Simulation summary

Within DFT-r2SCAN, the (110) facet of CuNiCoTi (space group P4mm, #99) (thickness t = 4.2 Å) (remark: doubtful) is found to have a work function Φ of 4.38 eV.
Nb_Ta in a sheet of TaHf₂SSe₅ (1 out of 5) was studied in DFT-HSE06 (remark: doubtful), where its work function Φ equals 4.93 eV.
Within DFT-PBEsol, the (100) facet of Zn₂Co₅Mn (space group I4/mmm, #139) (thickness t = 4.0 Å) is found to have a work function Φ of 4.50 eV.
The (100) facet of Sc₅Sb₄Se (space group Immm, #71) (thickness t = 8.1 Å) was studied in r2SCAN+SOC, where its work function Φ equals 3.90 eV.